Within OFR2, Y$_4$IrTe$_3$ [I4/mmm, #139] is found to have a mean density of states in a window of roughly ±0.4 eV centred on E$_F$ of 0.746 states/eV per atom.